Si(111), with one H on each top Si atom, surface Si atom (bonded to H and 2 Si, and to S of the adsorbate; 0.3 Å above the adsorbate-free surface's top heavy atom) beside adsorbed atomic S, coverage 0.87 per nm²
functional: PBEsol ΔSCF on r2SCAN+rVV10 geometries
remark: its lab check passed, but had no case like this; at best metastable, as a reacted form is lower; a bond of the surface opens
core-level Si 2p3/2 binding energy (from the vacuum level of the adsorbate-free surface, calibrated to one measured line): 104.51 eV
core-level Si 2p3/2 binding-energy shift (relative to the substrate's own line): 0.38 eV